Computed values

DFT (r2SCAN) predicts that Ba2IrH5 (I4mm) has an effective mass of electrons in the (001) plane of 1.1 m_0 and an electron effective mass along the c axis of 0.96 m_0. r²SCAN+rVV10 predicts that HfK<sub>2</sub>I<sub>2</sub>Br<sub>4</sub> (I4/mmm) has an effective mass of electrons in the (001) plane of 2.1 m_0 and an electron effective mass along the c axis of 0.79 m_0. r²SCAN+rVV10 predicts that TeSe3O (P1) has an electron effective mass m<sub>e</sub>* (5° off the b-axis) of 0.77 m_0, a m<sub>e</sub>* at 21° from a of 1.7 m_0 and a m<sub>e</sub>* at 13° from [101] of 2.8 m_0. r²SCAN+rVV10 predicts that ReCs<sub>2</sub>Br<sub>4</sub>Cl<sub>2</sub> (C2/m) has an electron effective mass m<sub>e</sub>* along the a direction of 7.3 m_0 and an electron effective mass along the b axis of 15 m_0. DFT (r2SCAN) predicts that Ag3TaS4 (Pmn21) has an electron effective mass along the c axis of 1.1 m_0, an electron effective mass along the b axis of 1.7 m_0 and an electron effective mass m<sub>e</sub>* along the a direction of 5.2 m_0. r²SCAN+rVV10 gives Cs2MnRhS4 (C2/c) a m<sub>e</sub>* at 5° from [10−1] of 2.1 m_0, a m<sub>e</sub>* at 11° from [101] of 2.5 m_0 and an electron effective mass along the b axis of 3.2 m_0. r²SCAN+rVV10 gives GaZn<sub>2</sub>AgTe<sub>4</sub> (I-42m) an effective mass of electrons in the (001) plane of 0.11 m_0 and an electron effective mass along the c axis of 0.11 m_0. DFT (r2SCAN) predicts that scheelite-type W<sub>2</sub>BiNaO<sub>8</sub> (I-4) has an effective mass of electrons in the (001) plane of 0.83 m_0 and an electron effective mass along the c axis of 23 m_0.